DFT results

At the DFT-r2SCAN level, Ca2N2S (C2/c) shows a minimum first-shell distance around Ca of 2.350 Å and a distance from calcium to the furthest atom in its first coordination sphere of 2.896 Å.